DFT results

HfO2 (Pca21), interstitial O next to interstitial O, charge +2, at a 3-fold site of O, C1 symmetry
functional: PBEsol at r2SCAN's lattice
bond length O-O (the 3rd shortest at the defect): 1.478 Å
d(O–O), 2nd shortest at the defect: 1.459 Å
minimum O-O bond distance at the defect site: 1.456 Å

bixbyite In2O3 (Ia-3), Sn on In's site next to interstitial O, charge +1, C1 symmetry
functional: RPBE at r2SCAN's lattice
length of the defect's O-O bond: 1.493 Å

bixbyite yttrium(III) oxide, Ge-O pair (Ge_Y–Oᵢ), charge +1, C1 symmetry
functional: PBEsol at r2SCAN's lattice
length of the defect's O-O bond: 1.464 Å